First-principles data

hexagonal Ba<sub>5</sub>Ga<sub>5</sub>Sn (space group P-6m2, hexagonal) was studied in r²SCAN+D3(BJ), where its V/N equals 30.5 A^3/atom.
Within DFT-r2SCAN, triclinic Mg<sub>3</sub>Sn<sub>3</sub>TaZn<sub>3</sub>Zr<sub>2</sub> (space group P-1, triclinic) (P-1 ordering, 44% unlike pairs) is found to have a V/N of 19.0 A^3/atom.
Within MACE-MPA-0 (machine-learned potential), hexagonal C<sub>2</sub>GaNb<sub>4</sub>P (space group P-6m2, hexagonal) (at 1.5 gigapascals) is found to have a V/N of 14.2 A^3/atom.
monoclinic ordered Ta<sub>0.5</sub>Nb<sub>0.5</sub>N (space group Cm, monoclinic) (at 12 gigapascals) was studied in MACE-MPA-0 (machine-learned potential), where its V/N equals 12.2 A^3/atom.